First-principles data

1. Pnma HfSi(001) on I41/a NbO2(101): r2SCAN+rVV10 (remark: this method failed a lab check: work of separation) ideal work of separation (W$_{sep}$) 2.55 J m-2
2. Nb$_{2}$O$_{5}$(111) (B-type pentoxide type)/Cu(111) interface: r2SCAN+rVV10 (remark: this method failed a lab check: a work of adhesion's change between two substrates) separation work 0.90 J m-2, work of adhesion W$_{ad}$ (at most 2γ_metal) 0.90 J m-2, equilibrium contact angle 121 °
3. tetragonal CaHI(001)/trirutile ZnSb$_{2}$O$_{6}$(100) interface: r2SCAN+rVV10 ideal work of separation (W$_{sep}$) 0.21 J m-2, smallest cross-interface atomic separation 3.03 Å, interface dipole potential -0.37 eV
4. rutile RuO$_{2}$(100)/scheelite-type CaZnF$_{4}$(001) interface: r2SCAN+rVV10 (remark: this method failed a lab check: work of separation) ideal work of separation (W$_{sep}$) 1.48 J m-2